DFT results

Co2B (I4/mcm), (101) surface, 4.8 Å film by PBEsol → mean NN distance 2.041 angstrom, film thickness measured between the outermost atomic centers 3.502 angstrom, shortest interatomic distance 2.015 angstrom